Computed values

compound & space group & system & method & remark & result \\
\hline
(100) Ag2TeI4 surface & I4/m, tetragonal & 16.0-Å-thick slab & HLE17 & - & calculated smallest direct gap 1.189 eV \\
(10-10) AlSiO3 surface & P-31m, trigonal & 8.2-Å-thick slab & DFT-HSE06 & - & calculated smallest direct gap 5.109 eV \\
(010) Ba2GeO2Te2 surface & P2_1/m, monoclinic & 6.4-Å-thick slab & HSE03 & - & calculated smallest direct gap 2.788 eV \\
MgHfO3 & R-3 & (10-11) surface, 4.4 Å film & mTASK & doubtful: the result may have an error that comes from the set-up or the analysis & calculated smallest direct gap 5.516 eV \\
HfSnPtS6 & P312, trigonal & nanosheet, 2-layer & r2SCAN+rVV10 & - & calculated smallest direct gap 1.899 eV \\
LuAgTe2 & P-3m1 & (10-10) surface, 11.1 Å film & DFT-HSE06 & - & calculated smallest direct gap 1.452 eV \\
SnPt2Se6 & P-31m, trigonal & - & HSE06+D3 & - & calculated smallest direct gap 1.422 eV; hole mass (harmonic mean over directions) 0.713 m_e \\
GaAl2BN4 & I-4 & (100) surface, 8.5 Å film & DFT-HSE06 & doubtful: a missing or small moment may come from starting with too little spin, or none & calculated smallest direct gap 0.566 eV \\